| formula | system | functional | remark | result |
|---|---|---|---|---|
| clean InAs(001)(2×4)-β2 | reaction AsH2C(CH3)3(g) → AsHC(CH3)3* + H* (dissociative adsorption; AsHC(CH3)3 goes to the In atom and H to the As atom) at a threefold atom at the trench's edge and the dimer atom that it bears (bare In and bare As), 2.96 nm² surface cell | transition-state theory on HSE06-D3(BJ)//r2SCAN+rVV10 | r2SCAN+rVV10 missed its lab check on barriers | log10 of the surface reaction rate constant in s⁻¹, starting from the adsorbed state, at 400 °C 4.5; log10 of the surface reaction rate constant in s⁻¹, starting from the adsorbed state, at 550 °C 6.1; log10 of the surface reaction rate constant in s⁻¹, starting from the adsorbed state, at 700 °C 7.1 |
| clean GaP(001)-(2×4), heterodimer-terminated | reaction PH2C(CH3)3(g) → PHC(CH3)3* + H* (dissociative adsorption; PHC(CH3)3 goes to the Ga atom and H to the P atom) at the two atoms of one dimer (bare Ga and bare P), 2.36 nm² supercell | transition-state theory on rev-vdW-DF2//r2SCAN+rVV10 | r2SCAN+rVV10 missed its lab check on barriers | base-10 logarithm of the forward reaction rate constant (s⁻¹) from the adsorbed complex at 400 °C 6.1; base-10 logarithm of the forward reaction rate constant (s⁻¹) from the adsorbed complex at 550 °C 7.3; base-10 logarithm of the forward reaction rate constant (s⁻¹) from the adsorbed complex at 700 °C 8.2 |
| otherwise saturated H/Si(110) surface | reaction I* + H* → HI(g) (recombinative desorption) at two bonded surface atoms (Si-I and Ge-H), 1.25 nm² supercell | transition-state theory on r2SCAN+rVV10 | this method missed its lab check on barriers; the products lie above the transition state; the saddle may be that of another motion | log₁₀ k at 400 °C (barrier crossing, k in s⁻¹) -4.8; log₁₀ k at 600 °C (barrier crossing, k in s⁻¹) -0.6; log₁₀ k at 800 °C (barrier crossing, k in s⁻¹) 2.0; log₁₀ k at 1000 °C (barrier crossing, k in s⁻¹) 3.8 |
| hydroxylated α-Al2O3(0001) (15.3 bridging OH nm⁻²) | reaction O-H* + Sn(OMe)4 → O-Sn(OMe)3* + MeOH (first ligand exchange), 1.37 nm² supercell | transition-state theory on rev-vdW-DF2//r2SCAN+rVV10 | r2SCAN+rVV10 missed its lab check on barriers; the products lie above the transition state | base-10 logarithm of the forward reaction rate constant (s⁻¹) from the adsorbed complex at 100 °C 11.1; base-10 logarithm of the forward reaction rate constant (s⁻¹) from the adsorbed complex at 200 °C 11.5; base-10 logarithm of the forward reaction rate constant (s⁻¹) from the adsorbed complex at 300 °C 11.8; base-10 logarithm of the forward reaction rate constant (s⁻¹) from the adsorbed complex at 400 °C 11.9 |
| α-cristobalite SiO2(101) surface with 4.9 single silanol groups/nm² | reaction OH* + EtOH → OEt* + H2O (surface group's replacement), 1.63 nm² supercell | transition-state theory on HSE06-D3(BJ)//r2SCAN+rVV10 with a ωB97M-V cluster correction | not checked against measurements | base-10 logarithm of the forward reaction rate constant (s⁻¹) from the adsorbed complex at 300 °C -0.5; base-10 logarithm of the forward reaction rate constant (s⁻¹) from the adsorbed complex at 400 °C 1.4 |
| unpassivated TiN(100) surface | reaction BCl3 → BCl2* + Cl* (dissociative adsorption), 1.16 nm² surface cell | transition-state theory on r2SCAN+rVV10 | this method missed its lab check on barriers | log10 of the surface reaction rate constant in s⁻¹, starting from the adsorbed state, at 100 °C 11.1; log10 of the surface reaction rate constant in s⁻¹, starting from the adsorbed state, at 200 °C 11.5; log10 of the surface reaction rate constant in s⁻¹, starting from the adsorbed state, at 300 °C 11.8; log10 of the surface reaction rate constant in s⁻¹, starting from the adsorbed state, at 400 °C 11.9 |
| a-Si3N4 surface model with 4.3 NH2 sites and 4.3 NH sites per nm² | etch step (*N)3SiF + HF(g) + H2O(g) → (*N)2SiF2 + *NH + H2O(g) (HF breaking the Si-N back bond, with H2O as the proton's relay), Si site with initial bond lengths Si-F 1.61 Å and Si-N 1.74, 1.74, 1.75 Å, breaking the 1.74 Å bond, 1.16 nm² cell | transition-state theory on r2SCAN+rVV10 | this method missed its lab check on barriers; a higher saddle may lie on the way; a lower path may exist; its edge-sharing tetrahedra may be unusually reactive; one patch of a glass that a learned potential made; one site of one small amorphous model; the surface is metastable, as it has a lower form | log10 k (k in s⁻¹, reaction from the adsorbed state, 25 °C) -24.6; log10 k (k in s⁻¹, reaction from the adsorbed state, 250 °C) -8.1; log10 k (k in s⁻¹, reaction from the adsorbed state, 600 °C) 0.7 |
| Ge(100)-2×1 with each dimer capped by one OH and one H and all OH aligned along one side of the row | etch step (*Ge)2(*GeH)Ge(OH) + HF(g) + H2O(g) → (*Ge)(*GeH)GeF(OH) + *GeH + H2O(g) (HF breaking the Ge-Ge back bond, with H2O as the proton's relay), Ge site (starting bonds O 1.80, Ge 2.44, Ge 2.45, Ge 2.52 Å) whose 2.44 Å bond is broken, cell area 1.28 nm² | transition-state theory on HSE06-D3(BJ)//r2SCAN+rVV10 with a ωB97M-V cluster correction | r2SCAN+rVV10 missed its lab check on barriers; a higher saddle may lie on the way | log10 k (k in s⁻¹, reaction from the adsorbed state, 25 °C) -24.2; log10 k (k in s⁻¹, reaction from the adsorbed state, 250 °C) -8.4; log10 k (k in s⁻¹, reaction from the adsorbed state, 600 °C) 0.1 |
| otherwise H-covered Ge(110) | reaction I* + H* → HI(g) (recombinative desorption) at two bonded surface atoms (Ge-I and Sn-H), 1.36 nm² cell | transition-state theory on r2SCAN+rVV10 | this method missed its lab check on barriers; the products lie above the transition state | log10 k (k in s⁻¹) at 300 °C -0.7; log10 k (k in s⁻¹) at 400 °C 1.3; log10 k (k in s⁻¹) at 500 °C 2.9 |
| otherwise clean A-face GaAs(111) in the 2×2 reconstruction | reaction AsH2C(CH3)3(g) + Cl* → AsHC(CH3)3* + HCl(g) (exchange with a surface group; the molecule's H atom bonds to the surface group's Cl atom, and the rest of the molecule stays on the surface) at a surface Ga atom, H* on an As next to the site, 1.66 nm² cell | transition-state theory on rev-vdW-DF2//r2SCAN+rVV10 | not checked against measurements; the barrier may be largely the molecule's release from another site; the products lie above the transition state | log10 of the surface reaction rate constant in s⁻¹, starting from the adsorbed state, at 400 °C 2.9; log10 of the surface reaction rate constant in s⁻¹, starting from the adsorbed state, at 550 °C 4.8; log10 of the surface reaction rate constant in s⁻¹, starting from the adsorbed state, at 700 °C 6.1 |
| (2×1) Si(100) with one fluorine atom chemisorbed on each atom of the surface dimers | etch step (*Si)2(*SiF)SnF + HF(g) → (*Si)2SnF2 + *SiHF (HF breaking the Sn-Si dimer bond; Sn in place of the reacting Si atom), 1.18 nm² surface cell | transition-state theory on rev-vdW-DF2//r2SCAN+rVV10 | r2SCAN+rVV10 missed its lab check on barriers | log10 k (k in s⁻¹, reaction from the adsorbed state, 25 °C) -8.3; log10 k (k in s⁻¹, reaction from the adsorbed state, 250 °C) 0.9; log10 k (k in s⁻¹, reaction from the adsorbed state, 600 °C) 5.8 |
| amorphous form of ZrF4 | ligand transfer F* + Si(CH3)4 → CH3* + SiF(CH3)3, which hands CH3 to a top Zr atom (originally bonded to 6 F), 1.39 nm² surface cell | transition-state theory on ωB97M-V//r2SCAN+rVV10 | r2SCAN+rVV10 missed its lab check on barriers; one site of one small amorphous model | log10 of the surface reaction rate constant in s⁻¹ at 150 °C, from the adsorbed state -6.9; log10 of the surface reaction rate constant in s⁻¹ at 250 °C, from the adsorbed state -3.4; log10 of the surface reaction rate constant in s⁻¹ at 350 °C, from the adsorbed state -1.0 |
| clean Si0.75Ge0.25(001)-2×1, strained to the lattice of Si (−1.0%) | reaction Pb (adatom) + Si (top layer) → Pb (top layer) + Si (adatom) (an adatom's exchange into the top layer), 2.36 nm² cell | transition-state theory on HSE06-D3(BJ)//r2SCAN+rVV10 | not checked against measurements; a structure isn't fully relaxed; one random arrangement of the alloy | log10 k (k in s⁻¹) at 400 °C 1.8; log10 k (k in s⁻¹) at 600 °C 4.4; log10 k (k in s⁻¹) at 800 °C 6.0; log10 k (k in s⁻¹) at 1000 °C 7.1 |
| hydroxylated wurtzite ZnO(10-10), with 3.0 terminal OH, 3.0 bridging OH and 3.0 H2O per nm² | reaction O-H* + AlCl3 → O-AlCl2* + HCl (first ligand exchange), 1.34 nm² cell | transition-state theory on RPBE//r2SCAN+rVV10 | r2SCAN+rVV10 missed its lab check on barriers; other bonds change too | log10 of the rate constant in s⁻¹ from an intermediate at 100 °C 6.4; log10 of the rate constant in s⁻¹ from an intermediate at 200 °C 7.9; log10 of the rate constant in s⁻¹ from an intermediate at 300 °C 8.9; log10 of the rate constant in s⁻¹ from an intermediate at 400 °C 9.6 |
| ScF3(100) surface at a six-coordinate site | ligand transfer F* + Si(CH3)4 → CH3* + SiF(CH3)3, which hands CH3 to a top Sc atom (originally bonded to 6 F), 1.62 nm² surface cell | transition-state theory on ωB97M-V//r2SCAN+rVV10 | r2SCAN+rVV10 missed its lab check on barriers; the products lie above the transition state | log10 of the surface reaction rate constant in s⁻¹ at 150 °C, from the adsorbed state -9.6; log10 of the surface reaction rate constant in s⁻¹ at 250 °C, from the adsorbed state -5.4; log10 of the surface reaction rate constant in s⁻¹ at 350 °C, from the adsorbed state -2.6 |
| clean tungsten (110) surface | reaction Et* + H* → C2H6 (ligand's removal by adsorbed hydrogen; following C2H6 → Et* + H*), 1.13 nm² surface cell | transition-state theory on r2SCAN+rVV10 | not checked against measurements | log10 k (k in s⁻¹) at 100 °C -8.6; log10 k (k in s⁻¹) at 200 °C -3.7; log10 k (k in s⁻¹) at 300 °C -0.4; log10 k (k in s⁻¹) at 400 °C 1.8 |
| α-AlF3(01-12) at its sixfold site | ligand transfer F* + Al(C2H5)3 → C2H5* + AlF(C2H5)2, which hands C2H5 to a top Al atom (originally bonded to 6 F), 1.92 nm² cell | transition-state theory on r2SCAN+rVV10 | this method missed its lab check on barriers; a higher saddle may lie on the way; a lower path may exist; the products lie above the transition state | log10 of the surface reaction rate constant in s⁻¹ at 150 °C, from the adsorbed state -2.7; log10 of the surface reaction rate constant in s⁻¹ at 250 °C, from the adsorbed state 0.3; log10 of the surface reaction rate constant in s⁻¹ at 350 °C, from the adsorbed state 2.3 |
| Ir(111) at a terrace loading of 8.8 F/nm² | etch step *IrF5 + *F → IrF6(g) (the Ir is an adatom, and takes F from the terrace), 1.02 nm² surface cell | transition-state theory on rev-vdW-DF2//r2SCAN+rVV10 | not checked against measurements; a lower path may exist; a structure isn't fully relaxed; its electronic state is in doubt; the path was followed in a higher electronic state; the products lie above the transition state | log10 k for crossing the barrier at 25 °C (k in s⁻¹) -11.5; log10 k for crossing the barrier at 250 °C (k in s⁻¹) -0.9; log10 k for crossing the barrier at 600 °C (k in s⁻¹) 4.7 |
| GaN(0001) at θ(F) = 0.75 ML with respect to top-layer Ga | ligand transfer F* + SiHCl(CH3)2 → Cl* + SiHF(CH3)2, which hands Cl to a top Ga atom (originally bonded to 3 N and 3 F), 1.40 nm² surface cell | transition-state theory on RPBE//r2SCAN+rVV10 | r2SCAN+rVV10 missed its lab check on barriers; a barrierless path may exist; a higher saddle may lie on the way; the polar slab has an unscreened field | log10 of the surface reaction rate constant in s⁻¹ at 150 °C, from the adsorbed state 1.2; log10 of the surface reaction rate constant in s⁻¹ at 250 °C, from the adsorbed state 3.3; log10 of the surface reaction rate constant in s⁻¹ at 350 °C, from the adsorbed state 4.7 |
| hydroxylated monoclinic ZrO2(-111), with 2.3 terminal OH, 2.3 bridging OH and 2.3 H2O per nm² | reaction O-H* + AlMe2(OiPr) → O-AlMe(OiPr)* + CH4 (first ligand exchange), 1.33 nm² cell | transition-state theory on HSE06-D3(BJ)//r2SCAN+rVV10 | r2SCAN+rVV10 missed its lab check on barriers; other bonds change too | log10 of the surface reaction rate constant in s⁻¹, starting from the adsorbed state, at 100 °C 5.8; log10 of the surface reaction rate constant in s⁻¹, starting from the adsorbed state, at 200 °C 7.3; log10 of the surface reaction rate constant in s⁻¹, starting from the adsorbed state, at 300 °C 8.3; log10 of the surface reaction rate constant in s⁻¹, starting from the adsorbed state, at 400 °C 9.0 |
| otherwise H-saturated 3C-SiC(001)-2×1 slab | reaction BH3(g) → BH2* + H* (dissociative adsorption) at the two atoms of one dimer (bare Si and bare Si), 1.52 nm² surface cell | transition-state theory on rev-vdW-DF2//r2SCAN+rVV10 | r2SCAN+rVV10 missed its lab check on barriers | log10 of the surface reaction rate constant in s⁻¹, starting from the adsorbed state, at 1100 °C 11.9; log10 of the surface reaction rate constant in s⁻¹, starting from the adsorbed state, at 1350 °C 12.0; log10 of the surface reaction rate constant in s⁻¹, starting from the adsorbed state, at 1600 °C 12.1 |
| Ru(10-10) at a terrace loading of 1.1 Cl/nm² | etch step *RuCl + *Cl → RuCl2(g) (the Ru is an adatom, and takes Cl from the terrace), 0.92 nm² surface cell | transition-state theory on RPBE//r2SCAN+rVV10 | not checked against measurements; its electronic state is in doubt; r2SCAN+rVV10's magnetism here may be an artefact; the products lie above the transition state; the saddle may be that of another motion | log10 k for crossing the barrier at 25 °C (k in s⁻¹) 5.9; log10 k for crossing the barrier at 250 °C (k in s⁻¹) 8.8; log10 k for crossing the barrier at 600 °C (k in s⁻¹) 10.4 |